| Formula | Space group | Case | Method | Remark | Direct nonradiative multiphonon electron capture cross section at T = 300 K, initial charge state +2 [cm²] | Direct nonradiative multiphonon electron capture cross section at T = 150 K, initial charge state +2 [cm²] | Direct nonradiative multiphonon electron capture cross section at T = 450 K, initial charge state +2 [cm²] | Nonradiative electron capture coefficient at 300 K, direct multiphonon emission, for a center initially in charge state +2 [cm³/s] | Apparent activation energy for thermally activated electron capture, from σ_n(T) near 300 K, capture at charge +2 [eV] |
|---|---|---|---|---|---|---|---|---|---|
| hafnium zirconium oxide (HfZrO₄) | Pc | O vacancy defect, at an O site coordinated by 2 Hf and 1 Zr (mean distance 2.11 Å), magnetic moment 0 μB in charge state +2 and 1 μB in charge state +1 | HSE06 + one-dimensional multiphonon theory | from an extrapolated curve; near or past the s-wave limit, so it only shows fast capture; such values missed their lab check badly, and real capture can be far faster | 1.5e-14 | 1.2e-14 | 1.9e-14 | 1.3e-07 | 0.01 |